DFT results

At the vdW-DF3-opt2 level, cubic GaFeGe in F-43m shows a density of states within about 0.2 eV of the Fermi energy of 0.865 states/eV per atom and an average Fermi velocity of 4.203 10⁵ m/s.